{"compound": "BaCa2Br6", "space_group": "P-31m", "system": "(11-20) slab, film thickness 11.0 Å", "method": "r2SCAN+D3(BJ)+SOC", "remark": "doubtful: it includes the strain energy of another functional's geometry", "surface energy σ [J m-2]": 0.34}